| Crystal | Symmetry | Case | Method | Remark | Result |
|---|---|---|---|---|---|
| Na2Be2SbAs | P-3m1 | 2 + 2 superlattice | r²SCAN+D3(BJ) | - | mean electronic dielectric constant ε∞ 8.014; long-wavelength refractive index n∞ averaged over polarisation directions 2.831 |
| ordered KBaAs0.5P0.5 | P-4m2, no. 115 | - | r²SCAN+D3(BJ) | - | mean electronic dielectric constant ε∞ 5.515; long-wavelength refractive index n∞ averaged over polarisation directions 2.348 |
| ordered Mg0.6Zn0.4Se | I-4m2, no. 119 | - | DFT (PBEsol) | - | mean electronic dielectric constant ε∞ 5.681; long-wavelength refractive index n∞ averaged over polarisation directions 2.383; birefringence Δn (ne − no) -0.048 |
| RbH2I | Pmmn | - | EV93 | - | mean electronic dielectric constant ε∞ 2.328; long-wavelength refractive index n∞ averaged over polarisation directions 1.526 |
| BaZnO2 | P3121, no. 152 | - | DFT (PBEsol) | - | mean electronic dielectric constant ε∞ 4.267; long-wavelength refractive index n∞ averaged over polarisation directions 2.066; birefringence Δn (ne − no) 0.010 |
| ordered CsCuClI0.5Br0.5 | Amm2, no. 38 | - | DFT (PBEsol) | - | mean electronic dielectric constant ε∞ 4.011; long-wavelength refractive index n∞ averaged over polarisation directions 2.003 |
| ordered Mg0.8Zn0.2S0.4Te0.6 | Imm2, no. 44 | - | r2SCAN meta-GGA | - | mean electronic dielectric constant ε∞ 5.021; long-wavelength refractive index n∞ averaged over polarisation directions 2.241 |
| Sr2AlNbO6 | I4/m | +1.2% uniaxial strain along [110] | r2SCAN meta-GGA | doubtful | mean electronic dielectric constant ε∞ 4.236; long-wavelength refractive index n∞ averaged over polarisation directions 2.058 |